crystal  functional  remark  interfacial work of separation [J m-2]
rock-salt NbN (100) grown on MgO (100)  r²SCAN+rVV10  this method failed a lab check: work of separation  0.650
P21/m MoTe2(001) on Fm-3m K2Se(111)  r²SCAN+rVV10  this method failed a lab check: work of separation  0.244